First-principles data

ordered HgW$_{0.5}$Mo$_{0.5}$N$_2$ [P-6m2, #187]
functional: SCAN
density of states within about 0.2 eV of the Fermi level: 0.406 states/eV per atom

PtPd$_2$ [P-3m1, #164], +1% isotropic strain within the (0001) plane
functional: SCAN
density of states within about 0.2 eV of the Fermi level: 1.801 states/eV per atom
mean Fermi velocity: 3.169 10⁵ m/s
energy relative to the unstrained cell: 2.877 meV/atom
mean in-plane stress, positive in tension: 3.099 GPa

Sr$_2$Ag$_3$In [Cm, #8]
functional: SG4
density of states within about 0.2 eV of the Fermi level: 0.594 states/eV per atom

BaZn$_2$GeAl [I4mm, #107]
functional: vdW-DF3-opt2
density of states within about 0.2 eV of the Fermi level: 0.338 states/eV per atom

BaAg$_2$Sn [R-3m, #166]
functional: rev-vdW-DF2
density of states within about 0.2 eV of the Fermi level: 0.328 states/eV per atom
mean Fermi velocity: 7.257 10⁵ m/s

Pt3Mg [Cmmm]
functional: r²SCAN-L
density of states within about 0.2 eV of the Fermi level: 0.729 states/eV per atom
mean Fermi velocity: 4.938 10⁵ m/s

Ca$_3$AgGa$_2$ [P4/mmm, #123]
functional: HSEsol
density of states within about 0.2 eV of the Fermi level: 0.405 states/eV per atom

osmium monoboride (OsB) [I4$_1$md, #109]
functional: PBEsol
density of states within about 0.2 eV of the Fermi level: 0.532 states/eV per atom
mean Fermi velocity: 3.916 10⁵ m/s
Drude plasma energy (mean over directions): 5.083 eV
Drude plasma energy (in the basal plane): 5.221 eV
Drude plasma energy (along c): 4.796 eV
resistivity times mean free path, ρλ (mean over directions): 8.987 10⁻¹⁶ Ω m²

MoIrCuAl3 [P2/m]
functional: PBEsol
density of states within about 0.2 eV of the Fermi level: 0.609 states/eV per atom
shear modulus (Hill average): 48.57 GPa
Young's modulus (Hill average): 129.3 GPa
Drude plasma energy (mean over directions): 4.127 eV
resistivity times mean free path, ρλ (mean over directions): 13.80 10⁻¹⁶ Ω m²
Poisson's ratio (Hill average): 0.332

ZrPtPdZn [Imm2, #44]
functional: WC
density of states within about 0.2 eV of the Fermi level: 0.591 states/eV per atom
mean Fermi velocity: 4.849 10⁵ m/s

Ti$_4$WNi$_3$ [P4/mmm, #123]
functional: LDA
density of states within about 0.2 eV of the Fermi level: 1.182 states/eV per atom

MnFeZn$_4$ [P4/mmm, #123], +1.6% uniaxial strain parallel to [100]
functional: PBEsol+SOC
density of states within about 0.2 eV of the Fermi level: 0.562 states/eV per atom
largest spin moment on one atom: 2.978 μB
largest orbital moment on one atom, in size: 0.069 μB

MgPtPdSi [Pmmm, #47]
functional: PBEsol
density of states within about 0.2 eV of the Fermi level: 0.417 states/eV per atom
mean Fermi velocity: 6.765 10⁵ m/s
shear modulus (Hill average): 43.78 GPa
Young's modulus (Hill average): 120.7 GPa
Drude plasma energy (mean over directions): 6.770 eV
resistivity times mean free path, ρλ (mean over directions): 9.447 10⁻¹⁶ Ω m²

Ba3CaMg2 [P4/mmm]
functional: r2SCAN
density of states within about 0.2 eV of the Fermi level: 1.063 states/eV per atom
Drude plasma energy (mean over directions): 2.789 eV
Drude plasma energy (in the basal plane): 2.991 eV
resistivity times mean free path, ρλ (mean over directions): 25.09 10⁻¹⁶ Ω m²
resistivity times mean free path, ρλ (in the basal plane): 21.69 10⁻¹⁶ Ω m²
resistivity times mean free path, ρλ (along c): 36.52 10⁻¹⁶ Ω m²

YCo [Cmcm], on the lattice of YGe
functional: LDA
density of states within about 0.2 eV of the Fermi level: 1.137 states/eV per atom
mean Fermi velocity: 1.863 10⁵ m/s
spin polarisation near the Fermi level: -23.16 %
largest spin moment on one atom: 0.561 μB

RuPd$_2$NiGe$_2$ [P-4m2, #115], +1% uniaxial strain parallel to [001]
functional: r2SCAN
density of states within about 0.2 eV of the Fermi level: 0.739 states/eV per atom
energy relative to the unstrained cell: 0.723 meV/atom
uniaxial stress, positive in tension: 1.454 GPa

MnP-type tungsten monophosphide, -2% isotropic strain within the (010) plane
functional: HSE06
density of states within about 0.2 eV of the Fermi level: 0.284 states/eV per atom
energy relative to the unstrained cell: 19.85 meV/atom
mean in-plane stress, positive in tension: -11.26 GPa

NbPtAg$_4$ [F-43m, #216], in the NbPtCu$_4$ lattice
functional: PBEsol
density of states within about 0.2 eV of the Fermi level: 0.580 states/eV per atom

HfVB2 [Amm2]
functional: MS-B86bl
density of states within about 0.2 eV of the Fermi level: 0.427 states/eV per atom
mean Fermi velocity: 4.018 10⁵ m/s

Sc$_2$In$_2$N [R-3m, #166]
functional: r2SCAN
density of states within about 0.2 eV of the Fermi level: 0.547 states/eV per atom
Drude plasma energy (mean over directions): 5.008 eV
Drude plasma energy (in the basal plane): 5.882 eV
Drude plasma energy (along c): 2.462 eV
resistivity times mean free path, ρλ (mean over directions): 12.60 10⁻¹⁶ Ω m²
resistivity times mean free path, ρλ (in the basal plane): 9.433 10⁻¹⁶ Ω m²

MoSi2-type Ti2Pd [I4/mmm], -2.25% uniaxial strain along [100], other dimensions held
functional: MS1
density of states within about 0.2 eV of the Fermi level: 0.584 states/eV per atom
mean Fermi velocity: 4.482 10⁵ m/s
energy relative to the unstrained cell: 7.592 meV/atom
uniaxial stress, positive in tension: -6.119 GPa

CaAg2Ge2 [I4/mmm], +2% uniaxial strain along [110]
functional: OFR2
density of states within about 0.2 eV of the Fermi level: 0.290 states/eV per atom
energy relative to the unstrained cell: 1.289 meV/atom
uniaxial stress, positive in tension: 1.061 GPa

VCr3B2 [Fmm2], +0.8% uniaxial strain along [001]
functional: r²SCAN+rVV10
density of states within about 0.2 eV of the Fermi level: 0.743 states/eV per atom
energy relative to the unstrained cell: 0.794 meV/atom
uniaxial stress, positive in tension: 3.465 GPa

Ba4ZnCd [Cmmm], -4.5% biaxial strain in the (001) plane, other dimensions held
functional: PBEsol
density of states within about 0.2 eV of the Fermi level: 1.061 states/eV per atom
energy relative to the unstrained cell: 21.96 meV/atom
mean in-plane stress, positive in tension: -2.049 GPa

AlB [R-3m, #166]
functional: PBEsol
density of states within about 0.2 eV of the Fermi level: 0.195 states/eV per atom
mean Fermi velocity: 12.90 10⁵ m/s
Drude plasma energy (mean over directions): 9.575 eV
Drude plasma energy (in the basal plane): 9.764 eV
Drude plasma energy (along c): 9.188 eV
resistivity times mean free path, ρλ (mean over directions): 7.681 10⁻¹⁶ Ω m²

YLiGa [P63/mmc], at 4 GPa
functional: MS1
density of states within about 0.2 eV of the Fermi level: 0.929 states/eV per atom

Heusler TiCu$_2$Al, -1.6% isotropic strain within the (001) plane
functional: PBEsol
density of states within about 0.2 eV of the Fermi level: 0.417 states/eV per atom
mean Fermi velocity: 4.944 10⁵ m/s
energy relative to the unstrained cell: 2.193 meV/atom
mean in-plane stress, positive in tension: -1.987 GPa

IrTiCu$_6$ [P4/mmm, #123]
functional: r²SCAN+SOC
density of states within about 0.2 eV of the Fermi level: 0.854 states/eV per atom

TaNb2RuN4 [Pmm2]
functional: PBEsol
density of states within about 0.2 eV of the Fermi level: 0.298 states/eV per atom

ordered Sn$_{0.25}$Si$_{0.25}$Ge$_{0.5}$ [Pm, #6], +1% uniaxial strain parallel to [010]
functional: PBEsol
density of states within about 0.2 eV of the Fermi level: 0.047 states/eV per atom
energy relative to the unstrained cell: 0.719 meV/atom
uniaxial stress, positive in tension: 0.938 GPa

YbHgSn [P6$_3$mc, #186], +2% isotropic strain within the (0001) plane
functional: HSE06
remark: doubtful
density of states within about 0.2 eV of the Fermi level: 0.129 states/eV per atom

LaTiO [P4/nmm, #129]
functional: PBEsol
density of states within about 0.2 eV of the Fermi level: 1.093 states/eV per atom
spin polarisation near the Fermi level: -31.27 %
largest spin moment on one atom: 0.557 μB